Computed values

Within HSE06, an antimony dopant on an yttrium site (SbY) in cubic yttrium sesquioxide (charge +1, spin 1/2, on the Y site with 6 O at a mean 2.28 Å, about C3 symmetry, nucleus: O with 1 Sb at 2.12 Å and 3 Y at 2.32 to 2.40 Å, 2.12 Å from the atom with the most spin, mean of 3 alike) (remark: this charge is never the stable one) is found to have a smallest-magnitude principal value of the ¹⁷O hyperfine tensor of -39.5 MHz, a ¹⁷O principal hyperfine coupling constant (middle by magnitude) of -39.7 MHz, a largest-magnitude principal value of the ¹⁷O hyperfine tensor of -77.6 MHz and a core-polarisation term of the isotropic ¹⁷O HFCC of 9.65 MHz. The germanium-germanium pair (GeAl–GeAl) in alpha-aluminum(III) oxide (charge -1, spin 1/2, about C1 symmetry, nucleus: O with 3 Al at 1.83 to 1.94 Å and 1 Ge at 2.05 Å, 2.05 Å from the atom with the most spin) was studied in HSE06 (remark: this charge is never the stable one), where its smallest-magnitude principal value of the ¹⁷O hyperfine tensor equals -110 MHz, its ¹⁷O principal hyperfine coupling constant (middle by magnitude) equals -110 MHz, its largest-magnitude principal value of the ¹⁷O hyperfine tensor equals -171 MHz and its core-polarisation term of the isotropic ¹⁷O HFCC equals 15.1 MHz. Within HSE06, Ca on Hf's site next to interstitial Cu in monoclinic HfO2 (P21/c) (charge 0, spin 1/2, about C1 symmetry, nucleus: O with 1 Cu at 1.90 Å, 2 Hf at 2.05 to 2.13 Å and 1 Ca at 2.32 Å, 1.9 Å from the atom with the most spin) is found to have a smallest-magnitude principal value of the ¹⁷O hyperfine tensor of -18.8 MHz, a ¹⁷O principal hyperfine coupling constant (middle by magnitude) of -18.9 MHz, a largest-magnitude principal value of the ¹⁷O hyperfine tensor of -66.5 MHz and a core-polarisation term of the isotropic ¹⁷O HFCC of 12.5 MHz. Within HSE06, S on O's site in monoclinic ZrO2 (P21/c) (charge +1, spin 1/2, on the O site with 3 Zr at a mean 2.09 Å, about C1 symmetry, nucleus: O with 3 Zr at 2.08 to 2.16 Å, 2.6 Å from the atom with the most spin) (remark: this charge is never the stable one) is found to have a smallest-magnitude principal value of the ¹⁷O hyperfine tensor of -1.50 MHz, a ¹⁷O principal hyperfine coupling constant (middle by magnitude) of -1.72 MHz, a largest-magnitude principal value of the ¹⁷O hyperfine tensor of -14.6 MHz and a core-polarisation term of the isotropic ¹⁷O HFCC of 3.38 MHz. Within HSE06, the phosphorus-titanium pair (PSi–TiHf) in zircon-type hafnium(IV) silicate (charge -1, spin 1, about Cs symmetry, nucleus: O with 1 P at 1.51 Å and 1 Hf at 2.13 Å, 2.73 Å from the atom with the most spin) is found to have a smallest-magnitude principal value of the ¹⁷O hyperfine tensor of -12.6 MHz, a ¹⁷O principal hyperfine coupling constant (middle by magnitude) of -12.7 MHz, a largest-magnitude principal value of the ¹⁷O hyperfine tensor of -16.2 MHz and a core-polarisation term of the isotropic ¹⁷O HFCC of 0.41 MHz. Within HSE06, the lanthanum-vacancy pair (LaHf–VO) in ordered Hf0.5Zr0.5O2 (Pc, no. 7) (polar orthorhombic phase, Hf and Zr in alternate (001) planes, charge -2, spin 1/2, on the O site with 2 Hf and 1 Zr at a mean 2.11 Å, about C1 symmetry, nucleus: O with 2 Hf at 2.06 to 2.16 Å and 1 Zr at 2.12 Å, 4.78 Å from the atom with the most spin) is found to have a smallest-magnitude principal value of the ¹⁷O hyperfine tensor of -5.69 MHz, a ¹⁷O principal hyperfine coupling constant (middle by magnitude) of -6.09 MHz, a largest-magnitude principal value of the ¹⁷O hyperfine tensor of -12.0 MHz and a core-polarisation term of the isotropic ¹⁷O HFCC of 1.03 MHz. The hafnium-vacancy pair (HfLa–VO) in hexagonal lanthanum sesquioxide (charge -3, spin 1, on the O site with 4 La at a mean 2.39 Å, about Cs symmetry, nucleus: O with 1 Hf at 2.04 Å and 4 La at 2.36 to 3.16 Å, 4.58 Å from the atom with the most spin, mean of 2 alike) was studied in HSE06 (remark: the ground state is unsure), where its smallest-magnitude principal value of the ¹⁷O hyperfine tensor equals 0.19 MHz, its ¹⁷O principal hyperfine coupling constant (middle by magnitude) equals 0.88 MHz, its largest-magnitude principal value of the ¹⁷O hyperfine tensor equals -3.24 MHz and its core-polarisation term of the isotropic ¹⁷O HFCC equals 0.59 MHz. In on Sn's site in rutile SnO2 (P42/mnm) (charge 0, spin 1/2, about Cs symmetry, nucleus: O with 2 Sn at 2.15 to 2.17 Å and 1 In at 2.29 Å, with the most spin) was studied in HSE06, where its smallest-magnitude principal value of the ¹⁷O hyperfine tensor equals 78.2 MHz, its ¹⁷O principal hyperfine coupling constant (middle by magnitude) equals 79.6 MHz, its largest-magnitude principal value of the ¹⁷O hyperfine tensor equals -313 MHz and its core-polarisation term of the isotropic ¹⁷O HFCC equals 112 MHz. Within HSE06, the sulfur-zirconium pair (SO–ZrSi) in alpha-quartz silicon(IV) oxide (P3221, no. 154) (charge +1, spin 1/2, about C1 symmetry, nucleus: O with 2 Si at 1.60 to 1.62 Å, 3.05 Å from the atom with the most spin, the lower in isotropic coupling's size of 2 such) is found to have a smallest-magnitude principal value of the ¹⁷O hyperfine tensor of -0.04 MHz, a ¹⁷O principal hyperfine coupling constant (middle by magnitude) of -0.16 MHz, a largest-magnitude principal value of the ¹⁷O hyperfine tensor of -6.61 MHz and a core-polarisation term of the isotropic ¹⁷O HFCC of 1.58 MHz. The aluminum-zinc pair (AlGa–ZnGa) in monoclinic gallium sesquioxide (charge 0, spin 1/2, on the Ga site with 4 O at a mean 1.84 Å and the Ga site with 6 O at a mean 2.00 Å, about C1 symmetry, nucleus: O with 3 Ga at 1.86 to 2.00 Å, 2.45 Å from the atom with the most spin) was studied in HSE06, where its smallest-magnitude principal value of the ¹⁷O hyperfine tensor equals -8.95 MHz, its ¹⁷O principal hyperfine coupling constant (middle by magnitude) equals -9.02 MHz, its largest-magnitude principal value of the ¹⁷O hyperfine tensor equals -107 MHz and its core-polarisation term of the isotropic ¹⁷O HFCC equals 28.0 MHz. Within HSE06, the sodium-vacancy pair (NaMg–VMg) in MgO (magnesium monoxide) (charge -1, spin 1, about C2v symmetry, nucleus: O with 4 Mg at 2.02 to 2.17 Å and 1 Na at 2.25 Å, with the most spin, mean of 2 alike) is found to have a smallest-magnitude principal value of the ¹⁷O hyperfine tensor of 38.7 MHz, a ¹⁷O principal hyperfine coupling constant (middle by magnitude) of 38.7 MHz, a largest-magnitude principal value of the ¹⁷O hyperfine tensor of -139 MHz and a core-polarisation term of the isotropic ¹⁷O HFCC of 49.6 MHz. Ag on Zn's site next to Ga on Zn's site in wurtzite ZnO (P63mc) (charge +1, spin 1/2, about C1 symmetry, nucleus: O with 3 Zn at 1.94 to 1.99 Å and 1 Ag at 2.08 Å, 2.08 Å from the atom with the most spin) was studied in HSE06, where its smallest-magnitude principal value of the ¹⁷O hyperfine tensor equals 3.32 MHz, its ¹⁷O principal hyperfine coupling constant (middle by magnitude) equals 3.62 MHz, its largest-magnitude principal value of the ¹⁷O hyperfine tensor equals -66.0 MHz and its core-polarisation term of the isotropic ¹⁷O HFCC equals 19.6 MHz.